First-principles data

* Li₂CeNiO₄ in I-4m2: r²SCAN+U energy separation to the next conduction band of the same spin 0.00 eV, effective mass of holes 1.6 m_0, hole density-of-states effective mass 1.8 m_0, effective density of states at the valence band edge at 300 K 6.1e+19 per cm³, valence-band separation E_v1 − E_v2 within the VBM spin channel 0.46 eV
* Li₂GdDyF₈ in I-4: r²SCAN energy separation to the next conduction band of the same spin 0.00 eV, separation between the spin-up and spin-down conduction band minima 1.78 eV, effective mass of holes 23 m_0, hole density-of-states effective mass 16 m_0, effective density of states at the valence band edge at 300 K 1.6e+21 per cm³, valence-band separation E_v1 − E_v2 within the VBM spin channel 0.04 eV
* Li₂GdYF₈ in I-4: r²SCAN energy separation to the next conduction band of the same spin 0.00 eV, separation between the spin-up and spin-down conduction band minima 1.78 eV, effective mass of holes 23 m_0, hole density-of-states effective mass 16 m_0, effective density of states at the valence band edge at 300 K 1.6e+21 per cm³, valence-band separation E_v1 − E_v2 within the VBM spin channel 0.04 eV
* SrFeF₅ in Cm: r²SCAN+U energy separation to the next conduction band of the same spin 0.02 eV, effective mass of holes 41 m_0, hole density-of-states effective mass 21 m_0, effective density of states at the valence band edge at 300 K 2.3e+21 per cm³, valence-band separation E_v1 − E_v2 within the VBM spin channel 0.69 eV
* CdFeNpO₆ in P4₂nm: r²SCAN+U energy separation to the next conduction band of the same spin 0.00 eV, effective mass of holes 5.9 m_0, hole density-of-states effective mass 7.9 m_0, effective density of states at the valence band edge at 300 K 5.6e+20 per cm³, valence-band separation E_v1 − E_v2 within the VBM spin channel 0.02 eV
* LiCmF₄ in I4₁/a: r²SCAN energy separation to the next conduction band of the same spin 0.00 eV, hole density-of-states effective mass 49 m_0, effective density of states at the valence band edge at 300 K 8.6e+21 per cm³, valence-band separation E_v1 − E_v2 within the VBM spin channel 0.17 eV
* KGd(SO₄)₂·H₂O in P2₁/c: r²SCAN energy separation to the next conduction band of the same spin 0.00 eV, separation between the spin-up and spin-down conduction band minima 1.46 eV, effective mass of holes 35 m_0, hole density-of-states effective mass 18 m_0, effective density of states at the valence band edge at 300 K 1.9e+21 per cm³, valence-band separation E_v1 − E_v2 within the VBM spin channel 0.00 eV
* Rb2CeCoO4 in I-4: r²SCAN+U energy separation to the next conduction band of the same spin 0.00 eV, effective mass of holes 7.0 m_0, hole density-of-states effective mass 5.2 m_0, effective density of states at the valence band edge at 300 K 3e+20 per cm³, valence-band separation E_v1 − E_v2 within the VBM spin channel 0.11 eV
* InUF₆ in Fm-3m: r²SCAN+U energy separation to the next conduction band of the same spin 0.00 eV, effective mass of holes 10 m_0, hole density-of-states effective mass 14 m_0, effective density of states at the valence band edge at 300 K 1.3e+21 per cm³, valence-band separation E_v1 − E_v2 within the VBM spin channel 0.00 eV
* Rb2AgFeF6 in Fm-3m: r²SCAN+U energy separation to the next conduction band of the same spin 0.00 eV, effective mass of holes 1.7 m_0, hole density-of-states effective mass 3.0 m_0, effective density of states at the valence band edge at 300 K 1.3e+20 per cm³, valence-band separation E_v1 − E_v2 within the VBM spin channel 0.23 eV
* KNpF6 in P-31c: r²SCAN energy separation to the next conduction band of the same spin 0.00 eV, separation between the spin-up and spin-down conduction band minima 0.50 eV, hole density-of-states effective mass 27 m_0, effective density of states at the valence band edge at 300 K 3.6e+21 per cm³, valence-band separation E_v1 − E_v2 within the VBM spin channel 0.00 eV, ΔE to VB top of opposite spin 2.75 eV
* CsOsF₆ in R-3: r²SCAN energy separation to the next conduction band of the same spin 0.01 eV, valence-band separation E_v1 − E_v2 within the VBM spin channel 0.00 eV